DFT results

[HSE06] Be3Zn2CdSe3Te3 in P31m: calculated VBM–CBM gap = 2.38 eV
[HSE06] AgZnIn in P3m1, #156: calculated VBM–CBM gap = 0.00 eV
[HSEsol] Ba2TaNbO6 in Fm-3m, #225: calculated VBM–CBM gap = 0.00 eV
[HSE12s] SrFe2NAs in Cmcm, (100) surface, 5.8 Å film: calculated VBM–CBM gap = 0.00 eV
[LDA] Y4ScAs5 in I4/m, #87, (100) facet, d_slab = 9.0 Å: calculated VBM–CBM gap = 0.00 eV
[PBEsol+U] dittmarite-type KH2MnPO5 (remark: not the ground state): calculated VBM–CBM gap = 3.34 eV
[MS0] Ca4Mg4Si3Ge in I4mm, #107: calculated VBM–CBM gap = 0.42 eV
[HSE06] Pt5Cu4 in I4/mmm, #139, (100) facet, d_slab = 8.1 Å: calculated VBM–CBM gap = 0.00 eV